First-principles data

Compound; Case; Method; Remark; Thermochemical onset at 0 K [eV]
the gas-phase dissociative electron attachment e⁻ + Fe(dmbd)(CO)2 → Fe(dmbd)(CO)⁻ + CO; dmbd: 2,3-dimethylbutadiene; B2GP-PLYP-D3(BJ)//ωB97X-D3(BJ); "not checked against measurements; a ground state's spin is unsure; spin-contaminated"; 1.04